First-principles data

r2SCAN gives oP10-iron tetraboride an average DOS within approximately ±0.2 eV of the Fermi level of 0.344 states/eV per atom.
PET-OMAD-S (machine-learned potential) predicts that neutral interstitial N (Nᵢ) in tetragonal NbRu₅NiAl₅ in I4̄m2, #119 (24-site supercell, all Δμ = 0 relative to the elemental phases) has an energy of formation of 1.38 eV.
HSE06+D3(BJ) gives an I substitutional on S (I_S) in orthorhombic LuSBr in Pmmn, #59 (1 out of 8) (remark: doubtful: it includes the strain energy of another functional's geometry) a substitution energy of 2.55 eV.
PBEsol predicts that a neutral Bi antisite on the I site (Bi_I) in a sheet of Bi₂O₂BrI (cell size N_atoms = 24) (remark: doubtful) has a work function φ of 5.60 eV.
HSE06 gives a neutral Ga-site vacancy (V_Ga) in orthorhombic Ba₂GaSi₃ in Fmmm, #69 (cell size N_atoms = 24) an average DOS within approximately ±0.4 eV of the Fermi level of 0.365 states/eV per atom.
HSE06+BSE predicts that a (110) slab of monoclinic CaZnP in C2/m, #12 (t_film = 3.7 Å) has an E_b^exc of the direct-exciton ground state of 0.891 eV and an optical gap (lowest bright exciton) of 0.614 eV.
SCAN+rVV10 gives a (100) slab of tetragonal In₂GaP₂Sb in I4̄m2, #119 (t_film = 6.3 Å) (remark: doubtful: it includes the strain energy of another functional's geometry) a surface formation energy of 0.72 J/m².
HSE06 predicts that monoclinic Nb₂B₃ in C2/c, #15 has an average DOS within approximately ±0.4 eV of the Fermi level of 0.243 states/eV per atom.